- dissociation of adsorbed MoBr4 into MoBr3* and Br* on Si-terminated MoSi2(112) (tetragonal phase) bearing 6.5 CH3 per nm², surface cell area 1.24 nm²: optB88-vdW//rev-vdW-DF2 (remark: the same calculation in rev-vdW-DF2 missed its lab check on clean surfaces' barriers; the layer has a lower arrangement that the search missed; the surface itself rearranges; the layer rearranges into a higher form than its reference, and a lower one may exist; may include a further rebuilding of the surface) transition-state energy referenced to the vapour-phase reactant 0.64 eV
- surface step Mo(C6H6)(CO)3* → Mo(cyclo[CCHCHCHCHCH])(CO)3* + H* on an Mo(110) surface pre-dosed with 9.1 CO per nm², surface cell area 1.75 nm²: r²SCAN+rVV10//rev-vdW-DF2 (remark: the same calculation in rev-vdW-DF2 missed its lab check on clean surfaces' barriers; the barrier may be too high, as the path starts above the reactants' lowest state; any barrier to entering the layer is left out) transition-state energy referenced to the vapour-phase reactant -2.39 eV
- the reaction Rh(MeCp)(chd)* → Rh(cyclo[CH2CHCHCHCHCH])(MeCp)* + H* on Rh(100), chd: 1,3-cyclohexadiene: optB88-vdW//rev-vdW-DF2 (remark: the same calculation in rev-vdW-DF2 missed its lab check; a lower path, on which other bonds change too, may exist) transition-state energy referenced to the vapour-phase reactant -0.83 eV
- the reaction TiBr4* → TiBr3* + Br* on Al-terminated Al3Ti(110) precovered with 7.1 CH3 per nm², 1.4 nm² cell: RPBE//rev-vdW-DF2 (remark: the layer has a lower arrangement that the search missed; the search may have missed a lower arrangement of the layer; the layer is metastable; getting through the layer probably has a higher barrier) transition-state energy referenced to the vapour-phase reactant 3.69 eV
- reaction Ru(chd)(CO)3* → Ru(cyclo[CH2CHCHCHCHCH])(CO)3* + H* on Al-terminated RuAl(100) precovered with 1.2 chd per nm², 1.61 nm² cell, chd: 1,3-cyclohexadiene: rev-vdW-DF2 (remark: this method missed its lab check on clean surfaces' barriers; any barrier to entering the layer is left out) transition-state energy referenced to the vapour-phase reactant -0.15 eV
- Si2Cl6* → SiCl2SiCl3* + Cl* on Ni/Si-terminated NiSi(111) with 0.6 iPr-dad per nm², 1.54 nm² cell, iPr-dad: 1,4-diisopropyl-1,4-diazabutadiene: RPBE//rev-vdW-DF2 transition-state energy referenced to the vapour-phase reactant 1.47 eV
- CH3OH* → CH2OH* + H* step on an Ru(10-15) slab with 2.4 Me-amd per nm² already adsorbed, 1.69 nm² cell, Me-amd: N,N'-dimethylacetamidinate: r²SCAN+rVV10//rev-vdW-DF2 (remark: the same calculation in rev-vdW-DF2 missed its lab check on clean surfaces' barriers; any barrier to entering the layer is left out) transition-state energy referenced to the vapour-phase reactant -0.25 eV
- conversion of adsorbed HCOOH to adsorbed HCOO plus adsorbed hydrogen on Ir(111) covered beforehand by 1.9 hfac per nm², 1.61 nm² cell, hfac: hexafluoroacetylacetonate: rev-vdW-DF2 (remark: this method missed its lab check on clean surfaces' barriers; any barrier to entering the layer is left out) transition-state energy referenced to the vapour-phase reactant -0.27 eV
- the reaction SiCl4* → SiCl3* + Cl* on Si-terminated C54-TiSi2(111) precovered with 13.2 F per nm², 1.36 nm² cell: r²SCAN+rVV10//rev-vdW-DF2 (remark: the same calculation in rev-vdW-DF2 missed its lab check on clean surfaces' barriers; the layer has a lower arrangement that the search missed; the barrier may be too high, as the path starts above the reactants' lowest state; the surface itself rearranges; counts from the reactant's rearranged layer; the top may be too high, as its layer is in a higher form than the reactant's; the search may have missed a lower arrangement of the layer; may include a further rebuilding of the surface; the layer is metastable) transition-state energy referenced to the vapour-phase reactant 2.50 eV, ΔΔE_TS (covered − clean, each vs. gas phase) 2.14 eV
- reaction Co(Me-amd)2* → Co(CH3NC(CH2)NCH3)(Me-amd)* + H* on Si-terminated CoSi2(111) precovered with 2.7 N(CH3)2 per nm², 1.49 nm² cell, Me-amd: N,N'-dimethylacetamidinate: rev-vdW-DF2 (remark: this method missed its lab check on clean surfaces' barriers) transition-state energy referenced to the vapour-phase reactant -2.32 eV, ΔΔE_TS (covered − clean, each vs. gas phase) 1.10 eV